Calculated properties

- LaBeZrN3 (space group Cmcm): DFT-PBE net spin moment 0.0 μB per atom
- La3Cu3Sb4 (space group I-43d): DFT-r2SCAN net spin moment 0.0 μB per atom
- Fe3O(TeO3)3Cl (space group P21/c): r2SCAN+U net spin moment 0.0 μB per atom
- MnZnGe2As4 (space group P2221): DFT-r2SCAN net spin moment 0.0 μB per atom
- HgSi2S5 (space group I-4): DFT-PBE net spin moment 0.0 μB per atom
- Mn4O3F2 (space group Pmma): r2SCAN+U net spin moment 0.0 μB per atom
- Cs2YbCdF6 (space group Fm-3m): DFT-r2SCAN net spin moment 0.0 μB per atom
- zinc indium sulfide (ZnIn2S4) (space group P-3m1): r2SCAN+rVV10 net spin moment 0.0 μB per atom
- CsLiCdTe2 (space group I-4m2): r2SCAN+rVV10 net spin moment 0.0 μB per atom
- hexagonal lanthanum oxysulfide: DFT-r2SCAN net spin moment 0.0 μB per atom
- SmCu5Sn (space group Pnma): DFT-r2SCAN (remark: 4f moments left out) net spin moment 0.0 μB per atom
- CoMnO3 (space group R-3): PBE+U net spin moment 0.0 μB per atom; vs observed: saturation moment per atom 0.144 μB (ilmenite, extrapolated to 0 K and infinite field)
- NaLiCaCl4 (space group Cc): r2SCAN+rVV10 net spin moment 0.0 μB per atom
- Mn2FeTiO6 (space group P1): r2SCAN+U net spin moment 0.4 μB per atom
- (PHCl2)(PF3) (space group P1): r2SCAN+D4 net spin moment 0.0 μB per atom
- diuranium pentoxide (U2O5) (space group Cm): r2SCAN+U net spin moment 0.2 μB per atom